{"compound": "(OH + H)/Ge(100)-(2×1) with one pair on every dimer and all pairs oriented alike along the row", "system": "band of the Ge-O stretch of OH bonded to Ge (2 modes per cell) at the reacting site before the step O-H* + Hf(NEtMe)4 → O-Hf(NEtMe)3* + HNEtMe, supercell cross-section 1.3 nm²", "method": "rev-vdW-DF2", "harmonic wavenumber (intensity-weighted mean) [cm-1]": 612}
{"compound": "AuCu3-type MgPd3", "method": "TASK", "remark": "not checked against measurements", "Fermi surface area summed over both spins [Å⁻²]": 33.8, "mean Fermi velocity [×10⁵ m/s]": 6.90, "density of states at the Fermi level [states/(eV atom)]": 0.769}
{"compound": "amorphous HfO2 film surface with an areal OH density of 6.7/nm²", "system": "reaction O-H* + HfCp2Cl2 → O-Hf(C5H5)Cl2* + CpH (HfCp2Cl2 = dichlorobis(cyclopentadienyl)hafnium) at a full inhibitor layer of acetic acid (bound by AcOH + OH* → C2H3O2* + H2O; 6.7 per nm²), less one molecule per cell,, simulation cell cross-section 1.19 nm²", "method": "optB88-vdW//r²SCAN+rVV10", "remark": "not checked against measurements; a surface atom is drawn up, over an unknown barrier; one patch of a glass that a learned potential made", "reaction energy (from the separated reactants to the adsorbed products) [eV]": -1.29, "reaction energy (from the separated reactants to the separated products) [eV]": -0.74}
{"compound": "4H-SiC (P63mc) with P on 2.78% of the C sites (1.3×10²¹ cm⁻³)", "system": "periodic array of neutral dopants, site beside 4 Si (hexagonal), at the undoped r2SCAN lattice, a competing form, moved to the site beside 4 Si (quasi-cubic), site symmetry 3m", "method": "r²SCAN", "remark": "not checked against measurements", "energy relative to the preferred form with site symmetry 3m [eV]": 0.02, "mean nearest-neighbor distance of P [Å]": 2.136, "shortest nearest-neighbor distance of P [Å]": 2.133, "longest nearest-neighbor distance of P [Å]": 2.145, "displacement of P from the lattice site [Å]": 0.02}
{"compound": "vapor-phase elimination of atomic Br from TeBr(NH2) to give Te(NH2)", "method": "CCSD(T)//ωB97X-D3(BJ)", "remark": "not checked against measurements", "bond dissociation energy at 0 K [eV]": 2.25}
{"compound": "amorphous In-Ga-Zn-O (In:Ga:Zn = 5:1:6)", "system": "In atom (bonded to 6 O; 3.91 Å from the defect) at an O vacancy (charge +2; the missing O was bonded to 1 In and 3 Zn; nearest metals Zn at 2.0 Å, In at 2.3 Å, Zn at 2.4 Å, Zn at 2.5 Å and In at 3.6 Å)", "method": "r²SCAN", "remark": "such values missed their lab check, which had only other elements; a learned potential made the glass; the sign means little, as η is near 1", "quadrupole coupling C_Q of ¹¹⁵In [MHz]": -176, "field-gradient asymmetry η": 0.95}
{"compound": "low-density a-InGaZnO4 (ρ = 5.53 g/cm³)", "system": "In atom (with a share of the trapped electrons; neighbours O at 2.06, 2.15 and 2.49 Å; nearest metal Zn at 2.56 Å; 1.89 Å from the defect) at an O vacancy holding one H (charge -1; as H on metal; the missing O was bonded to 1 In and 2 Zn; nearest metals Zn at 1.2 Å, In at 1.9 Å, Zn at 2.1 Å, Ga at 3.1 Å and Zn at 3.7 Å)", "method": "r²SCAN ΔSCF", "remark": "not checked against measurements; a learned potential made the glass; metals trap two of the electrons, and in HSE06 such forms are almost never as stable as charge +1; includes a lasting rearrangement of the glass; without the cell's charged background, about 0.2 eV higher per unit of positive charge", "core-level In 3d binding-energy shift (relative to its element's mean in the defect-free film) [eV]": -0.38}
{"compound": "wurtzite GaN with Mg on 4.17% of the cation sites and Nb on 2.08% of the cation sites", "system": "stress-free, one quasi-random Ga45Mg2NbN48 cell", "method": "GGA-PBEsol", "remark": "not checked against measurements", "static permittivity perpendicular to c (at fixed strain)": 10.43, "static permittivity along c (at fixed strain)": 11.74}
{"compound": "formation of surface-bound C6H6 and H from adsorbed cyclo[CH2CHCHCHCHCH] on Mo(321)", "method": "harmonic transition-state theory on rev-vdW-DF2", "remark": "this method missed its lab check on barriers", "log10 of the forward rate constant in s⁻¹ (200 °C)": 12.0, "log10 of the forward rate constant in s⁻¹ (300 °C)": 12.3, "log10 of the forward rate constant in s⁻¹ (400 °C)": 12.5, "log10 of the backward rate constant in s⁻¹ (300 °C, per site at unit coverages)": 4.6}
{"compound": "β-Si3N4", "space_group": "P6_3/m, No. 176", "system": "yttrium atom occupying a silicon lattice site, charge +1, spin 1, about Cs symmetry, nucleus: Si with 4 N at 1.70 to 1.78 Å, 1.78 Å from the atom with the most spin", "method": "HSE", "remark": "the isotropic part lacks core polarization", "principal ²⁹Si hyperfine value (smallest in size) [MHz]": 19.7, "principal ²⁹Si hyperfine value (middle in size) [MHz]": 21.6, "principal ²⁹Si hyperfine value (largest in size) [MHz]": 22.4}
{"compound": "gaseous NMe", "system": "name: methylnitrogen", "method": "ωB97M-V//ωB97X-D3(BJ)", "change in the cation's energy on relaxing from the neutral's geometry (the cation is rearranged) [eV]": -3.34}
{"compound": "monoclinic ZrO2", "system": "manganese atom occupying a zirconium lattice site, lowest-energy configuration for each charge state", "method": "HSE", "remark": "the supercell may bias an open shell's anisotropy; not checked against measurements", "slope of the formation energy with tensile biaxial strain in the (001) plane (charge -1, Fermi level at the valence band top) [meV/%]": 8, "slope of the formation energy with tensile strain under uniaxial stress along [100] (charge -1, Fermi level at the valence band top) [meV/%]": -33}
{"compound": "Al(NMe2)3 adsorbed on bare TiN(100)", "system": "molecular adsorption, coverage 0.86 nm⁻²", "method": "r²SCAN+rVV10", "remark": "this method missed its lab check; counts from the monomer, though the vapour can be largely dimers", "adsorption energy (negative if bound) [eV]": -3.20}
{"compound": "monoclinic (P21/c) ZrO2 with Al on 6.25% of the cation sites, compensating vacancies on 1.56% of the O sites and uncompensated vacancies on 3.12% of the O sites", "system": "stress-free, one quasi-random Zr30Al2O61 cell", "method": "HSE06 on r²SCAN+rVV10 geometries", "remark": "not checked against measurements", "energy relative to the polar Pca21 phase [meV per formula unit]": -24.8}
{"compound": "gaseous Si(NMe2)(OMe)2", "system": "name: (dimethylamido)dimethoxosilicon", "method": "r²SCAN-D4//ωB97X-D3(BJ)", "remark": "not checked against measurements", "vertical ionization energy [eV]": 7.09, "adiabatic ionization energy [eV]": 5.76, "vertical electron affinity [eV]": 0.26, "adiabatic electron affinity [eV]": 1.10, "anion vertical detachment energy [eV]": 1.90}
{"compound": "CF2 adsorbed on AlN(0001), with NH2 on three in four of the top Al atoms and NH3 on the rest", "system": "coverage 1.00 per nm², intact", "method": "r²SCAN+rVV10", "remark": "the slab has an unscreened polarization field; at best metastable, as a reacted form is lower in r2SCAN+rVV10", "deformation energy of the surface [eV]": 0.09, "deformation energy of the adsorbate [eV]": 0.01, "interaction energy of the deformed adsorbate and surface [eV]": -0.40, "nonlocal dispersion term of the adsorption energy [eV]": -0.14, "zero-point energy change on adsorption [eV]": 0.03, "highest harmonic wavenumber of the adsorbate [cm-1]": 1145}
{"compound": "monoclinic (P21/c) Hf0.5Zr0.5O2 where Al and Ti occupy 12.5% and 6.25% of the cation sites and compensating vacancies occupy 3.12% of the O sites", "system": "zero external stress, random alloy modelled by one Hf13Zr13Al4Ti2O62 SQS", "method": "r²SCAN+rVV10", "effective coordination number of Ti": 5.5, "mean bond length of Ti [Å]": 1.963, "effective coordination number of O": 3.2, "mean bond length of O [Å]": 2.075}
{"compound": "NH2-covered SiO2(101) in the α-cristobalite phase with an areal density of 4.9 NH2/nm²", "system": "aniline adsorbed, simulation cell cross-section 1.63 nm²", "method": "ωB97M-V//r²SCAN+rVV10", "remark": "not checked against measurements; the slab has a lower form; the surface is metastable, as it has a lower form", "molecular adsorption energy (negative if bound) [eV]": -0.75}
{"compound": "amorphous Ga-Zn mixed oxide with a molar Ga-to-Zn ratio of 2:1", "system": "Zn atom (bonded to 4 O; 3.08 Å from the defect) at an O vacancy holding one H (charge -1; as H on metal; the missing O was bonded to 2 Ga and 1 Zn; nearest metals Ga at 1.4 Å, Zn at 1.5 Å, Ga at 2.1 Å, Zn at 3.1 Å and Ga at 3.3 Å)", "method": "LAK on r²SCAN geometries", "remark": "such values missed their lab check; a learned potential made the glass; metals trap two of the electrons, and in HSE06 such forms are almost never as stable as charge +1", "quadrupole coupling C_Q of ⁶⁷Zn [MHz]": -30.3}
{"compound": "Cu substituting for one Mo atom at a depth of 2.4 Å in Si-terminated hexagonal MoSi2(10-11)", "method": "BEEF-vdW on rescaled rev-vdW-DF2 geometries", "remark": "the same calculation in rev-vdW-DF2 missed its lab check on pure metals", "substitution energy (Cu taken from solid Cu, Mo returned to solid Mo) [eV]": 2.20, "segregation energy (from the like site 4.6 Å deep, negative if this site is favored) [eV]": -0.64}
{"compound": "gaseous ZrCl(NMe2)", "system": "name: chloro(dimethylamido)zirconium", "method": "ωB97X-D3(BJ)", "remark": "a ground state's spin is unsure", "zero-point energy [eV]": 2.256}
{"compound": "amorphous In-Ga-Zn-O (In:Ga:Zn = 2:1:3)", "system": "O atom (bonded to 1 Ga and 2 Zn; to 1 In, 1 Ga and 1 Zn without the defect; 2.42 Å from the defect) at interstitial H (charge -1; as H on metal; nearest metals In at 1.7 Å, Ga at 2.6 Å, Zn at 2.7 Å, Ga at 2.8 Å and Zn at 3.1 Å)", "method": "LAK on r²SCAN geometries", "remark": "such values missed their lab check; a learned potential made the glass; usually not the lowest form at this charge; includes a lasting rearrangement of the glass", "quadrupole coupling C_Q of ¹⁷O [MHz]": 4.26}
{"compound": "wurtzite ZnO", "system": "fluorine atom occupying an oxygen lattice site, +1 charge state, 1 × 10²⁰ defects per cm³, excluding phonon scattering by free carriers", "method": "PBEsol (partly with r²SCAN force constants) + T-matrix and Boltzmann transport", "remark": "the same calculation in r2SCAN missed its lab check on dopants that give free carriers", "mean phonon-defect scattering rate from the mass change alone (1.5 THz) [ns⁻¹]": 0.0018, "mean phonon-defect scattering rate from the mass change alone (2 THz) [ns⁻¹]": 0.0057, "mean phonon-defect scattering rate from the mass change alone (3 THz) [ns⁻¹]": 0.044, "mean phonon-defect scattering rate from the mass change alone (4 THz) [ns⁻¹]": 0.034}
{"compound": "gaseous GaH2Cl", "system": "name: chlorodihydridogallium", "method": "r²SCAN-D4//ωB97X-D3(BJ)", "remark": "this method's mean absolute error is over its lab check's limit", "vertical ionization energy [eV]": 10.63}